We ran r²SCAN on Al₃Sc₄Tc₃Zr₂(112̄1) surface [P3̄m1] and found that its surface energy is 1.91 J/m². When CdCu₂GeO₄(010) surface [Pmn2₁] is calculated with r²SCAN, the surface energy is 0.32 J/m². We ran r²SCAN on AlGeTc(105) surface [I4mm] (remark: may be polar) and found that its surface energy is 2.08 J/m². When O₆Sr₂TaTi(111) surface [Fm3̄m] is calculated with r2SCAN+rVV10, the surface energy is 1.83 J/m².